First-principles data

r2SCAN+rVV10 gives tetragonal KO<sub>2</sub> in I4/mmm a cohesion energy of 3.20 eV/atom.

r2SCAN+rVV10 predicts that GdSi in Pnma has a cohesion energy of 5.42 eV/atom.

r²SCAN predicts that D022 VNi<sub>3</sub> has a cohesion energy of 4.88 eV/atom.

diffusion Monte Carlo gives CsOH in Cmc2<sub>1</sub> (on the r2SCAN structure) a cohesion energy of 3.37 eV/atom.

r²SCAN gives Ni2VGa in Fm-3m a cohesion energy of 4.51 eV/atom.

r²SCAN predicts that Ni2TiSn in Fm-3m has a cohesion energy of 4.74 eV/atom.

r²SCAN gives vacancy-ordered double perovskite Rb2SnBr6 in Fm-3m a cohesion energy of 2.80 eV/atom.

r²SCAN predicts that CrB-type ScSi has a cohesion energy of 5.22 eV/atom.

r2SCAN+rVV10 gives antifluorite Mg<sub>2</sub>Sn in Fm-3m a cohesion energy of 2.63 eV/atom.

r²SCAN predicts that long-period superstructure ε-Cu<sub>3</sub>Sn has a cohesion energy of 3.69 eV/atom.

r²SCAN gives zabuyelite (Li<sub>2</sub>CO<sub>3</sub>) a cohesion energy of 5.24 eV/atom.

RPA gives AlSb in F-43m (on the r2SCAN+rVV10 structure) a cohesion energy of 3.30 eV/atom. As measured, it has a cohesive energy of 3.6 eV per atom (enthalpy of atomisation).